DFT results

compound & symmetry & case & functional & remark & highest Γ-point phonon frequency [1/cm] & experiment \\
\hline
hexagonal InBiO2 & #194 & - & PET-OMat-S (machine-learned potential) & without LO-TO splitting & 503 & - \\
orthorhombic BeHgCdTe3 & #44 & using the BeHgZnTe3 cell parameters & MACE-MPA-0 (machine-learned potential) & without LO-TO splitting & 474 & - \\
InTe & P-3m1 & - & PET-MAD-S 1.6+D3(BJ) (machine-learned potential) & without LO-TO splitting & 205 & - \\
Pb4Se3Te & R-3m & - & DFT-PBEsol & without LO-TO splitting & 144 & - \\
cubic Hf3GeO8 & #215 & - & DFT-PBEsol & without LO-TO splitting & 734 & - \\
tetragonal MgHgZn2Te4 & #115 & - & DFT-PBEsol & without LO-TO splitting & 280 & - \\
orthorhombic GaS & #58 & uniaxially strained by +2% along [100] & DFT-r2SCAN & without LO-TO splitting & 398 & unstrained GaS (β, P63/mmc): highest zone-centre phonon = 359.9 cm⁻¹ (298 K, A1g mode, Raman) \\
In3SbAs2 & I-4m2 & - & DFT-PBEsol & without LO-TO splitting & 203 & - \\
rhombohedral RuNi & #166 & - & DFT-r2SCAN & without LO-TO splitting & 238 & - \\
Co2Pt2Al & C2/m & - & MACE-MPA-0 (machine-learned potential) & without LO-TO splitting & 303 & - \\
cubic Au3VTe4 & #215 & using the Ag3VTe4 cell parameters & DFT-r2SCAN & without LO-TO splitting & 246 & - \\
monoclinic H2HgF4 & #12 & 3 GPa & optB88-vdW & without LO-TO splitting & 1845 & - \\
trigonal CsKCdS2 & #156 & - & PET-MAD-S 1.6 (machine-learned potential) & without LO-TO splitting & 286 & - \\
rhombohedral Zn2GaAl3O8 & #166 & - & PET-MAD-S 1.6 (machine-learned potential) & without LO-TO splitting & 741 & - \\
monoclinic KAgPCl6 & #5 & - & PET-MAD-S 1.6 (machine-learned potential) & without LO-TO splitting & 396 & - \\
Li2ClBr & P-4m2 & at 0.5 GPa & r2SCAN+D3(BJ) & without LO-TO splitting & 402 & - \\